DFT results

Crystal & Space group & Case & Functional & Remark & ΔE$_{overall}$ per atom removed [eV] \\
\hline
MnCl$_{2}$ in its bulk form & R-3m & etch reaction MnCl2(s) + 2 CH3SH(g) → Mn(SCH3)2(g) + 2 HCl(g) & RPBE//r2SCAN+rVV10 & only r2SCAN+rVV10 has a lab check's verdict & 2.22 \\
bulk GaF3 & R-3c & etch reaction GaF3(s) + 2 NMe3(g) → GaF3(NMe3)2(g) & RPBE//r2SCAN+rVV10 & only r2SCAN+rVV10 has a lab check's verdict & -0.63 \\
BaF$_{2}$ in its bulk form & Fm-3m & etch reaction BaF2(s) + HCl(g) → BaFCl(g) + HF(g) & rev-vdW-DF2//r2SCAN+rVV10 & only r2SCAN+rVV10 has a lab check's verdict & 3.49 \\
fluorinated bixbyite Y2O3(111), with 3.1 F per nm² & - & reaction Y* + 3 F* + TMEDA(g) → Y vacancy + YF3(TMEDA)(g) (TMEDA = tetramethylethylenediamine) at a top Y atom (originally bonded to 3 O and 3 F), 1.94 nm² cell & r2SCAN+rVV10 & not checked against measurements & 6.41 \\
fluorinated α-Al2O3(0001), with 10.2 F per nm² & - & reaction Al* + 3 F* + CF3COOH(g) → Al vacancy + AlF2(CF3COO)(g) + HF(g) at a top Al atom (originally bonded to 3 F and 3 O), in a rebuilt form of the surface, 1.37 nm² cell & RPBE//r2SCAN+rVV10 & r2SCAN+rVV10 missed its lab check on which materials etch; the surface has many rebuilt forms, and lower ones may exist & 2.70 \\
SnF$_{4}$ in its bulk form & I4/mmm & etch reaction SnF4(s) + CO(g) → SnF4(CO)(g) & r2SCAN+rVV10 & - & 1.78 \\
β-ZrF$_{4}$(100) bearing one additional ZrF$_{4}$ unit & - & reaction Zr* + 4 F* + 3 HBr(g) → ZrFBr3(g) + 3 HF(g) at the added Zr atom (originally bonded to 6 F), cell area 1.54 nm² & HSE06-D3(BJ)//r2SCAN+rVV10 & r2SCAN+rVV10 missed its lab check on which materials etch & 1.97 \\
m-ZrO$_{2}$($\bar{1}$11) fluorinated to 18.0 F per nm² & - & reaction Zr* + 4 F* + CH3OH(g) → Zr vacancy + ZrF3(OCH3)(g) + HF(g) at a top Zr atom (originally bonded to 6 F; already out on the surface, 6.4 Å from its lattice site), for a reconstructed variant of the surface, lateral cell area 1.33 nm² & RPBE//r2SCAN+rVV10 & r2SCAN+rVV10 missed its lab check on which materials etch; the surface has many rebuilt forms, and lower ones may exist; the surface is metastable, as it has a lower form & 1.32 \\
CuCl in its bulk form & F-43m & etch reaction CuCl(s) + PEt3(g) → CuCl(PEt3)(g) & rev-vdW-DF2//r2SCAN+rVV10 & only r2SCAN+rVV10 has a lab check's verdict & -0.26 \\
ScF$_{3}$ in its bulk form & Pm-3m & etch reaction ScF3(s) + 2 CH3CN(g) → ScF3(CH3CN)2(g) & rev-vdW-DF2//r2SCAN+rVV10 & only r2SCAN+rVV10 has a lab check's verdict & 1.45 \\
CuCl$_{2}$(001) & - & reaction Cu* + 2 Cl* + 2 PEt3(g) → Cu vacancy + CuCl2(PEt3)2(g) at a top Cu atom (originally bonded to 4 Cl), cell area 1.67 nm² & rev-vdW-DF2//r2SCAN+rVV10 & not checked against measurements; a lower magnetic state may exist; its electronic state is in doubt & -0.06 \\
CdF$_{2}$ in its bulk form & Fm-3m & etch reaction CdF2(s) + HI(g) → CdFI(g) + HF(g) & rev-vdW-DF2//r2SCAN+rVV10 & only r2SCAN+rVV10 has a lab check's verdict & 1.32 \\